Computed values

We ran rev-vdW-DF2 on Sn4AsI5 (space group C2/m) and found that its electron effective mass is 0.15 electron masses. When Cs2NaRhCl6 (space group Fm-3m) is calculated with TASK, the electron effective mass is 1.16 electron masses. We ran rMS-RPBEl on AgHgPSe4 (space group Pc) and found that its electron effective mass is 0.16 electron masses. We ran DFT (PBEsol) on YTlSnI₆ (space group P312, #149) (remark: doubtful) and found that its electron effective mass is 1.57 electron masses. We ran PBEsol+D3(BJ) on Cd4MgSTe4 (space group R3m) and found that its electron effective mass is 0.08 electron masses. We ran DFT (PBEsol) on Sr₂Sn (space group Fm3̄m, #225) and found that its electron effective mass is 0.49 electron masses. When Zn2BrCl3 (space group Fmm2) is calculated with r²SCAN+D3(BJ), the electron effective mass is 0.36 electron masses. We ran DFT (PBEsol) on BaAg2HfSe2S2 (space group C2) (remark: doubtful) and found that its electron effective mass is 0.59 electron masses. We ran r2SCAN meta-GGA on Li₃PSe₄ (space group Pmn2₁, #31) (remark: doubtful) and found that its electron effective mass is 0.70 electron masses. When BeZn₃SeTe₃ (space group Pmm2, #25) is calculated with r2SCAN meta-GGA, the electron effective mass is 0.20 electron masses. We ran TASK on Mg₃Zn₄Te₇ (space group R3m, #160) and found that its electron effective mass is 0.19 electron masses. When MgAs₂O₆ (space group P3̄1m, #162) is calculated with DFT (PBEsol), the electron effective mass is 0.35 electron masses. We ran EV93 on BaZnOTe (space group Cmcm) (remark: doubtful) and found that its electron effective mass is 0.25 electron masses. We ran HSE06 hybrid DFT on Fr₂K₂OCl₂ (space group I4/mmm, #139) and found that its electron effective mass is 0.38 electron masses. When SnHg₃ZnS₅ (space group R3m, #160) is calculated with HSE12s+SOC, the electron effective mass is 0.14 electron masses. When Na2SrSbH (space group P4/mmm) is calculated with r2SCAN meta-GGA, the electron effective mass is 0.35 electron masses.